Calculations on In4BNSb4 [R3m, #160] with PET-OMat-S (machine-learned potential) yield a bulk modulus K of 43 GPa. Calculations on Sr2AuCuP2 [P-6m2] with r2SCAN meta-GGA yield a bulk modulus K of 71 GPa. With r2SCAN meta-GGA, we obtain for CaLu3Se4 [Cmmm, #65] a bulk modulus K of 81 GPa. With MACE-MPA-0 (machine-learned potential), we obtain for Au2In2SnSb [R3m, #160] a bulk modulus K of 59 GPa. Calculations on MgMn2SnO6 [R3, #146] with MACE-MPA-0 (machine-learned potential) yield a bulk modulus K of 152 GPa. Calculations on VMoNi8 [Pmmm, #47] with SevenNet-l3i5 (machine-learned potential) yield a bulk modulus K of 220 GPa. With DFT (PBEsol), we obtain for Li3CoC4 [Immm, #71] a bulk modulus K of 72 GPa. With MACE-MPA-0 (machine-learned potential), we obtain for ordered AgCNTe0.5Se0.5 [P3m1, #156] a bulk modulus K of 24 GPa.